Computed values

Task: estimate the HSE06 result for WNb₂HfO₁₀ (P4) (at 10 GPa).
Answer: calculated Eg 3.19 eV

Task: estimate the HSE06 result for Ru₃Zr₃Ge₂Si (P6̄2m).
Answer: calculated Eg 0.00 eV

Q: What does HSE06 give for CaAuZn2Ge (I4mm)?
A: The V/N is 19.7 Å^3/atom.

Task: estimate the AM05 result for Fe3AlSiGe (P4mm).
Answer: DOS near EF (about ±0.4 eV) 0.691 states/eV per atom